DFT results

## TiVMo₂Pd₂ (No. 74)
DFT-LDA results
remark: doubtful: it includes the strain energy of another functional's geometry
energy of mixing from VMoPd and TiMoPd in the P4/nmm structure: -6.849 meV/atom

## Ti₃VMo₄Pd₄ (No. 107)
DFT-LDA results
remark: doubtful: it includes the strain energy of another functional's geometry
energy of mixing from VMoPd and TiMoPd in the P4/nmm structure: -1.702 meV/atom